First-principles data

According to LDA, Bi2 Ca1 Mn2 (P-3m1, #164) (remark: not the ground state) has a net moment of 1.55 μB per atom. According to HSE06, VSn2S4Se2 (C2/m) has a net moment of 0.12 μB per atom. At the rVV10 level, Cl6 Cr1 In1 Sn1 (P3, #143) (under +3% shear between [1-100] and [11-20]) shows a net moment of 0.33 μB per atom. At the HISS level, Ga1 Ge5 Mn6 Zr1 (P-6m2, #187) shows a net moment of 1.63 μB per atom. At the HSE06 level, Fe5 Ni4 Si3 (Imm2, #44) (ordered, space group Imm2, 67% unlike pairs) shows a net moment of 1.31 μB per atom. At the PBEsol level, Co4 Cu1 (R-3m, #166) shows a net moment of 1.27 μB per atom. At the revTPSS level, Mn1 Se1 (P63/mmc, #194) shows a net moment of 0.00 μB per atom. At the PBEsol level, Cr3 Sn1 (Pm-3n, #223) (fixed Cr3Al cell) shows a net moment of 0.00 μB per atom. At the PBEsol level, Co1 Ir2 Pd1 Si2 (P3m1, #156) (under biaxial strain of -3% in the (0001) plane) shows a net moment of 0.12 μB per atom. According to rVV10, Re1 S10 Ta4 (Cm, #8) (fixed Ta4ReSe10 cell) has a net moment of 0.05 μB per atom. At the PBEsol level, RuTi2O6 (P312) shows a net moment of 0.21 μB per atom. According to r2SCAN, B1 Ir3 Sm1 (Pm-3m, #221) (under biaxial strain of +1.5% in the (001) plane) (remark: doubtful: the cells may be in different spin or electronic states, so their differences needn't come from the stated change) has a net moment of 1.00 μB per atom. At the HISS level, Al1 La2 Ni1 O6 (R-3, #148) (spins antiparallel between neighbouring (10-10) planes) shows a net moment of 0.00 μB per atom. According to LDA, Fe1 Pt4 Zn1 (P4/mmm, #123) (under biaxial strain of -3% in the (001) plane) has a net moment of 0.53 μB per atom. According to r2SCAN, Al4 Cr3 Fe1 (P4/mmm, #123) (remark: not the ground state) has a net moment of 1.31 μB per atom. At the PBEsol level, Ba3 Fe1 O9 Ta2 (P-3m1, #164) shows a net moment of 0.27 μB per atom. At the PBEsol level, Ca1 La2 O6 Rh1 (R-3, #148) shows a net moment of 0.10 μB per atom. At the r2SCAN level, Co1 Cu1 Ni1 Zr1 (Pmmm, #47) (fixed TiCoNiCu cell) shows a net moment of 0.00 μB per atom. At the MVS level, Rh2 Ru1 Sr2 (Immm, #71) shows a net moment of 0.36 μB per atom. At the HLE17 level, Cu3 Ti2 (P4/nmm, #129) (under biaxial strain of +3.6% in the (001) plane) shows a net moment of 0.18 μB per atom. According to PBEsol, Co1 Mn5 Sn6 (Immm, #71) has a net moment of 0.93 μB per atom. According to optB86b-vdW+U, KGdTe2 (R-3m) has a net moment of 1.75 μB per atom. At the HISS level, MnPt2Co3 (C2/m) (+0.75% uniaxial strain along [010]) shows a net moment of 1.83 μB per atom. At the TM level, Al1 Cr2 O6 Y1 (R3, #146) (ordered, space group R3, 50% unlike pairs) (remark: not the ground state) shows a net moment of 0.60 μB per atom. According to PBEsol+SOC, Co4Au5 (I4/mmm) (spins ferromagnetic) has a net moment of 0.81 μB per atom. At the r2SCAN level, Gd3 O1 Ti1 (P-4m2, #115) (fixed Gd3ZrO cell) shows a net moment of 0.35 μB per atom. At the PBEsol level, ordered ZrVS3.5Se0.5 (Cm, #8) shows a net moment of 0.12 μB per atom. At the PBEsol level, CoFe (Cmme) shows a net moment of 2.10 μB per atom. Measurements on CoFe (phase not stated) find a saturation moment per atom of 2.4 μB (293 K). At the HISS level, In3 Pd2 Pt1 Ti3 (P-62m, #189) (uniaxial strain ∥ [0001]: +1.2%) shows a net moment of 0.40 μB per atom. According to PBEsol, Fe4 Ni1 Pt4 (I4/mmm, #139) (under an applied pressure of 4 GPa) has a net moment of 1.46 μB per atom. According to OFR2, Hf2 O8 Ti1 V1 (C222, #21) (under biaxial strain of +1% in the (100) plane) has a net moment of 0.08 μB per atom. According to vdW-DF, CuP2MoSe6 (C2) has a net moment of 0.30 μB per atom.